Computed values

the study of doping limits (r2SCAN, against HSE06's band edges) predicts that LaZnAsO [P63mc] has an n-type doping limit below the CBM of 0.16 eV and a p-type pinning energy relative to the VBM of -0.52 eV.
the study of doping limits (r2SCAN, against HSE06's band edges) gives Zn2In2O5 [R3m] an n-type doping limit below the CBM of 0.07 eV.
the study of doping limits (r2SCAN, against HSE06's band edges) gives Zn3W3O8 [P213] an n-type doping limit below the CBM of 0.80 eV and a p-type pinning energy relative to the VBM of -1.11 eV.
the study of doping limits (r2SCAN, against HSE06's band edges) predicts that SrAg2GeS4 [Ama2] has an n-type doping limit below the CBM of 1.09 eV.
the study of doping limits (r2SCAN, against HSE06's band edges) gives MgGa2S4 [C2/c] an n-type doping limit below the CBM of 0.68 eV and a p-type pinning energy relative to the VBM of 0.78 eV.
the study of doping limits (r2SCAN, against HSE06's band edges) predicts that KCuHfSe3 [Pnma] has an n-type doping limit below the CBM of 0.01 eV and a p-type pinning energy relative to the VBM of -1.04 eV.
the study of doping limits (r2SCAN, against HSE06's band edges) gives LaCuOSe [P4/nmm] an n-type doping limit below the CBM of 1.99 eV.
the study of doping limits (r2SCAN+rVV10, against HSE06's band edges) gives Sn3Ge19Si4 [P1] an n-type doping limit below the CBM of -0.09 eV.
the study of doping limits (r2SCAN, against HSE06's band edges) predicts that DyCuO2 [P63/mmc] has an n-type doping limit below the CBM of 1.78 eV, a p-type pinning energy relative to the VBM of -0.01 eV and a lower of the n-type and p-type doping limits of -0.01 eV.
the study of doping limits (r2SCAN, against HSE06's band edges) gives barium pentatitanate [P21/c] an n-type doping limit below the CBM of -0.02 eV and a p-type pinning energy relative to the VBM of 2.11 eV.
the study of doping limits (r2SCAN, against HSE06's band edges) predicts that AlSbO4 [P-421m] has an n-type doping limit below the CBM of 0.23 eV.
the study of doping limits (r2SCAN+rVV10, against HSE06's band edges) predicts that ordered Cs0.125K0.875Si [P4122] has an n-type doping limit below the CBM of 0.11 eV, a p-type pinning energy relative to the VBM of -0.05 eV and a lower of the n-type and p-type doping limits of -0.05 eV.
the study of doping limits (r2SCAN, against HSE06's band edges) gives Hf15OsO32 [P1] an n-type doping limit below the CBM of 1.24 eV.
the study of doping limits (r2SCAN, against HSE06's band edges) predicts that ordered Hg0.2Cd0.8S [R3m] has an n-type doping limit below the CBM of -0.48 eV and a p-type pinning energy relative to the VBM of 0.21 eV.
the study of doping limits (r2SCAN, against HSE06's band edges) gives Ca7Zn8Os(CO3)16 [R-3] an n-type doping limit below the CBM of 3.98 eV.
the study of doping limits (r2SCAN, against HSE06's band edges) gives CaTi3O7 [Pnma] an n-type doping limit below the CBM of -0.09 eV and a p-type pinning energy relative to the VBM of 1.83 eV.
the study of doping limits (r2SCAN, against HSE06's band edges) gives SrSiO3 [Pm-3m] an n-type doping limit below the CBM of 0.60 eV and a p-type pinning energy relative to the VBM of 0.87 eV.
the study of doping limits (r2SCAN+rVV10, against HSE06's band edges) predicts that Hg3CdS4 [I-42m] has an n-type doping limit below the CBM of -0.76 eV, a p-type pinning energy relative to the VBM of -0.09 eV and a lower of the n-type and p-type doping limits of -0.76 eV.
the study of doping limits (r2SCAN, against HSE06's band edges) predicts that CsTlGa2S4 [C2/c] has an n-type doping limit below the CBM of 0.93 eV.
the study of doping limits (r2SCAN+rVV10, against HSE06's band edges) predicts that ordered ZnTe0.8S0.2 [Imm2] has an n-type doping limit below the CBM of 0.34 eV, a p-type pinning energy relative to the VBM of -0.70 eV and a max(n-type doping limit below CBM, p-type doping limit above VBM) of 0.34 eV.
the study of doping limits (r2SCAN+rVV10, against HSE06's band edges) predicts that AgCuZnSnTe4 [I-4] has an n-type doping limit below the CBM of 0.19 eV and a p-type pinning energy relative to the VBM of -0.12 eV.
the study of doping limits (r2SCAN+rVV10, against HSE06's band edges) gives CdSb2O6 [P2] an n-type doping limit below the CBM of -0.69 eV and a p-type pinning energy relative to the VBM of 2.02 eV.
the study of doping limits (r2SCAN, against HSE06's band edges) predicts that MgZn2O3 [P61] has an n-type doping limit below the CBM of -1.39 eV and a p-type pinning energy relative to the VBM of 0.13 eV.
the study of doping limits (r2SCAN, against HSE06's band edges) gives Cs2SiP2 [Ibam] an n-type doping limit below the CBM of 0.02 eV.
the study of doping limits (r2SCAN, against HSE06's band edges) predicts that LiAgCuMg4In2AlS10 [P21] has an n-type doping limit below the CBM of 0.77 eV, a p-type pinning energy relative to the VBM of 0.80 eV and a lower of the n-type and p-type doping limits of 0.77 eV.
the study of doping limits (r2SCAN+rVV10, against HSE06's band edges) predicts that GeSiS3 [P21/c] has an n-type doping limit below the CBM of 1.02 eV.
the study of doping limits (r2SCAN+rVV10, against HSE06's band edges) gives ordered Cd0.25Zn0.75SnN2 [P1] an n-type doping limit below the CBM of -1.42 eV and a p-type pinning energy relative to the VBM of 1.46 eV.
the study of doping limits (r2SCAN+rVV10, against HSE06's band edges) gives Ga2SiS2 [R3m] an n-type doping limit below the CBM of -0.15 eV and a p-type pinning energy relative to the VBM of -0.60 eV.
the study of doping limits (r2SCAN+rVV10, against HSE06's band edges) gives Li2MgSnSe4 [P2/m] an n-type doping limit below the CBM of -0.52 eV, a p-type pinning energy relative to the VBM of 0.85 eV and a lower of the n-type and p-type doping limits of -0.52 eV.
the study of doping limits (r2SCAN+rVV10, against HSE06's band edges) gives InSiSe3 [P-31m] an n-type doping limit below the CBM of -0.45 eV.
the study of doping limits (r2SCAN, against HSE06's band edges) gives HgBeS2 [I-42d] an n-type doping limit below the CBM of 0.50 eV, a p-type pinning energy relative to the VBM of 0.06 eV and a lower of the n-type and p-type doping limits of 0.06 eV.
the study of doping limits (r2SCAN, against HSE06's band edges) gives B2AsP [P-4m2] an n-type doping limit below the CBM of -0.33 eV and a p-type pinning energy relative to the VBM of -1.02 eV.